1. Mg2Pd3O8 (space group C2/m): r2SCAN Mg-projected ⟨ωph⟩ 302 cm⁻¹, Pd-projected ⟨ωph⟩ 272 cm⁻¹, O-projected ⟨ωph⟩ 480 cm⁻¹
2. YbCd (space group Pm-3m): r2SCAN Yb-projected ⟨ωph⟩ 75 cm⁻¹, Cd-projected ⟨ωph⟩ 79 cm⁻¹
3. BaCa2P2 (space group P-3m1): r²SCAN+rVV10 Ba-projected ⟨ωph⟩ 79 cm⁻¹, Ca-projected ⟨ωph⟩ 180 cm⁻¹, P-projected ⟨ωph⟩ 206 cm⁻¹
4. Ti8CN7 (space group Fm-3m): r2SCAN Ti-projected ⟨ωph⟩ 265 cm⁻¹, C-projected ⟨ωph⟩ 642 cm⁻¹, N-projected ⟨ωph⟩ 530 cm⁻¹
5. Ba2Mg3H10 (space group C2/m): r2SCAN Ba-projected ⟨ωph⟩ 87 cm⁻¹, Mg-projected ⟨ωph⟩ 247 cm⁻¹, H-projected ⟨ωph⟩ 902 cm⁻¹
6. alpha-pentalithium gallate: r2SCAN Li-projected ⟨ωph⟩ 441 cm⁻¹, Ga-projected ⟨ωph⟩ 252 cm⁻¹, O-projected ⟨ωph⟩ 421 cm⁻¹
7. La3AlCrSe7 (space group P1): r²SCAN+rVV10 La-projected ⟨ωph⟩ 103 cm⁻¹, Al-projected ⟨ωph⟩ 321 cm⁻¹, Cr-projected ⟨ωph⟩ 163 cm⁻¹, Se-projected ⟨ωph⟩ 136 cm⁻¹
8. C7H6N4Zn (space group C2/c): r²SCAN+rVV10 Zn-projected ⟨ωph⟩ 199 cm⁻¹, C-projected ⟨ωph⟩ 868 cm⁻¹, N-projected ⟨ωph⟩ 741 cm⁻¹, H-projected ⟨ωph⟩ 1643 cm⁻¹
9. K2ScSi4O10F (space group I4/m): r2SCAN K-projected ⟨ωph⟩ 126 cm⁻¹, Sc-projected ⟨ωph⟩ 307 cm⁻¹, Si-projected ⟨ωph⟩ 602 cm⁻¹, O-projected ⟨ωph⟩ 505 cm⁻¹, F-projected ⟨ωph⟩ 271 cm⁻¹
10. YCuZrS4 (space group Imma): r2SCAN Y-projected ⟨ωph⟩ 153 cm⁻¹, Cu-projected ⟨ωph⟩ 105 cm⁻¹, Zr-projected ⟨ωph⟩ 153 cm⁻¹, S-projected ⟨ωph⟩ 245 cm⁻¹
11. Tl(IO3)3 (space group R-3): r²SCAN+rVV10 Tl-projected ⟨ωph⟩ 103 cm⁻¹, I-projected ⟨ωph⟩ 189 cm⁻¹, O-projected ⟨ωph⟩ 405 cm⁻¹
12. Ba5(BO3)3(CN) (space group C2221): r2SCAN Ba-projected ⟨ωph⟩ 101 cm⁻¹, B-projected ⟨ωph⟩ 880 cm⁻¹, C-projected ⟨ωph⟩ 544 cm⁻¹, O-projected ⟨ωph⟩ 425 cm⁻¹, N-projected ⟨ωph⟩ 444 cm⁻¹
13. K5NaCe2(SO4)6 (space group C2/m): r²SCAN+U K-projected ⟨ωph⟩ 127 cm⁻¹, Na-projected ⟨ωph⟩ 196 cm⁻¹, Ce-projected ⟨ωph⟩ 129 cm⁻¹, S-projected ⟨ωph⟩ 681 cm⁻¹, O-projected ⟨ωph⟩ 498 cm⁻¹
14. ZnSiP (space group C2/m): r2SCAN Zn-projected ⟨ωph⟩ 142 cm⁻¹, Si-projected ⟨ωph⟩ 322 cm⁻¹, P-projected ⟨ωph⟩ 300 cm⁻¹
15. PtO2N2 (space group R-3m): r²SCAN+rVV10 Pt-projected ⟨ωph⟩ 202 cm⁻¹, O-projected ⟨ωph⟩ 535 cm⁻¹, N-projected ⟨ωph⟩ 497 cm⁻¹
16. Er3NiAl3Ge2 (space group P-62m): r2SCAN Er-projected ⟨ωph⟩ 110 cm⁻¹, Ni-projected ⟨ωph⟩ 157 cm⁻¹, Al-projected ⟨ωph⟩ 249 cm⁻¹, Ge-projected ⟨ωph⟩ 167 cm⁻¹